DFT results

WC gives RuBi6O12 (space group R-3) a N(E) within ~0.4 eV of E_F of 0.248 states/eV per atom, a spin polarization P close to the Fermi level of 33.31 % and a largest local magnetic moment (spin contribution) of 1.110 μB.

PBEsol gives FeB-type MnB (space group Pnma) (spins up-up-down-down) a largest local magnetic moment (spin contribution) of 1.443 μB, an energy relative to the ferromagnetically initialized state of 62.60 meV per Mn atom and a N(E) within ~0.4 eV of E_F of 0.699 states/eV per atom.

PET-OMAD-S (machine-learned potential) predicts that CuBSSe (space group Cc, No. 9) has an average volume per atom of 15.1 Å^3/atom.

HSE06 predicts that KHfTe2 (space group R3m) has a formation enthalpy of -1.01 eV/atom.

PET-OMat-S (machine-learned potential) gives AlIn2Se4 (space group P-42c, No. 112) an average volume per atom of 30.3 Å^3/atom.

PBEsol gives Ni2Co3Mo3 (space group Pmm2, No. 25) a mass density of 9.802 g/cm³, a nearest-neighbor distance averaged over all atoms of 2.351 Å, a cell parameter a of 4.571 Å, a lattice constant b of 4.706 Å, a c-axis lattice parameter of 4.584 Å and an average distance from the Ni site to its 12 nearest neighbors of 2.583 Å.

MACE-MPA-0 (machine-learned potential) gives V3ZrN4 (space group Cmmm, No. 65) (remark: without LO-TO splitting) a maximum zone-center phonon frequency (no LO-TO splitting) of 542 cm^-1.

r2SCAN gives Co2YLaCSi2 (space group Cm, No. 8) an average distance from the Co site to its first coordination shell of 1.774 Å.

PBEsol gives Ni3PdSc4 (space group R-3m, No. 166) (under biaxial strain of -3% in the (0001) plane) an average volume per atom of 15.4 Å^3/atom.

r2SCAN predicts that Pb5Ge4Si7 (space group Pm, No. 6) ([010]–[001] shear strain: +5.4%) has a nearest-neighbor distance averaged over all atoms of 2.501 Å, a smallest first-neighbour distance of lead of 2.588 Å and a distance from lead to the furthest atom in its first coordination sphere of 3.517 Å.

r2SCAN gives Y4P3Bi (space group Cmmm, No. 65) a formation enthalpy of -1.63 eV/atom.

revTPSS predicts that Mo2TiSi2C5 (space group P3m1, No. 156) (remark: doubtful: it includes the strain energy of another functional's geometry) has a formation enthalpy of 0.10 eV/atom.

PBEsol+DMFT predicts that VPt2S6 (space group P-3m1) has a largest persistent d-electron local moment in the paramagnet of 1.094 μB, a maximum short-time (τ = 0) d-shell moment of 2.002 μB and a quasiparticle mass enhancement 1/Z of 1.938.

HSE06 gives Cu2Ni3Ag (space group P-3m1, No. 164) (remark: doubtful) an average volume per atom of 12.8 Å^3/atom.

HSE06 predicts that BaBF5 (space group Pmn2_1, No. 31) has a distance from boron to the furthest atom in its first coordination sphere of 1.414 Å.

HSE06 gives Pb2CdTe3 (space group I4/mmm) a stiffness matrix element C33 of 106.0 GPa, a stiffness matrix element C44 of 14.14 GPa, a VRH Poisson's ratio of 0.265, an aggregate compressional wave velocity V_P of 3.068 km/s, a S-wave velocity of the polycrystalline material of 1.734 km/s and a Debye temperature Θ_D from the average sound velocity of 179.8 K.